Within r2SCAN+rVV10, a neutral Sr vacancy (VSr) in BaSr₂CrF₈ (P1̄) (36-atom cell) is found to have a total magnetic moment per cell of 10 Bohr magnetons and a largest local magnetic moment (spin contribution) of 3.241 Bohr magnetons.
Within GGA-PBEsol, a Sr substitutional on Ba (Sr_Ba) (10-fold site) in Ba₂V₃O₉ (P2₁) (1 in 4) is found to have a total magnetic moment per cell of 2 Bohr magnetons and a largest local magnetic moment (spin contribution) of 0.709 Bohr magnetons.
Co substituting for Tl in Na2YTlBr6 (R3) (1 in 4) was studied in PBEsol+SOC, where its total magnetic moment per cell equals 2.002 Bohr magnetons, its largest local magnetic moment (spin contribution) equals 1.897 Bohr magnetons and its largest absolute orbital contribution to an atom's magnetic moment equals 0.174 Bohr magnetons.
Within r²SCAN, a Nb substitutional on Mo (NbMo) in Chevrel phase CeMo₆S₈ (1 in 12) is found to have a total magnetic moment per cell of 1 Bohr magnetons and a largest local magnetic moment (spin contribution) of 0.464 Bohr magnetons.
An As substitutional on Se (AsSe) (5-fold site) in BaSe₃ (barium triselenide) (Cmcm) (1 in 24) was studied in GGA-PBEsol (remark: doubtful: the moment doesn't fit the electron count, so bands are partly filled on this k-mesh), where its total magnetic moment per cell equals 0.832 Bohr magnetons and its largest local magnetic moment (spin contribution) equals 0.193 Bohr magnetons.
Within MS-B86bl, Hf substituting for Cu in CuCNS (P63mc) (1 in 8) is found to have a total magnetic moment per cell of 3 Bohr magnetons and a largest local magnetic moment (spin contribution) of 1.168 Bohr magnetons.
Within rVV10, a Fe substitutional on Zn (FeZn) (site 3 of 4) in MgZn₂O₃ (Amm2) (1 in 8) is found to have a total magnetic moment per cell of 4.088 Bohr magnetons and a largest local magnetic moment (spin contribution) of 3.364 Bohr magnetons.
A F substitutional on O (FO) (5-fold site) in RbLiCrO₄ (P6₃) (1 in 24) was studied in GGA-PBEsol, where its total magnetic moment per cell equals 1 Bohr magnetons and its largest local magnetic moment (spin contribution) equals 0.701 Bohr magnetons.